Simulation summary

Task: estimate the PBEsol on HSE06 geometries result for a La(Zr) center in m-ZrO2 (charge +2, spin 3/2, about C1 symmetry, nucleus: Zr with 7 O at 2.03 to 2.33 Å, 5.72 Å from the atom with the most spin) (remark: a lower, rearranged state exists; the isotropic part is numerically unsure by about 3 MHz; the isotropic part lacks core polarization).
Answer: isotropic hyperfine parameter a for zirconium-91 -1.70 MHz